Simulation summary

| crystal | space group | system | functional | vacuum work function [eV] |
|---|---|---|---|---|
| PdNi2Hf2(111) surface | P4/mbm | NSP calculation | r²SCAN | 3.93 |
| Ag2Pd3Ba(21-32) surface | P6/mmm | - | r²SCAN | 3.78 |
| zirconium silicon sulfide(001) surface | P4/nmm | - | r²SCAN | 4.78 |
| RhGdTe(211) surface | Pnma | - | r²SCAN+rVV10 | 3.71 |
| NbMgN2(10-11) surface | P63/mmc | - | r²SCAN | 3.24 |
| GaBa2N(110) surface | Pnma | - | r²SCAN | 2.10 |
| Ba2BiF2 | I4/mmm | (101) surface | r²SCAN | 3.18 |
| Ni2CeSi2(102) surface | I4/mmm | - | r²SCAN | 4.11 |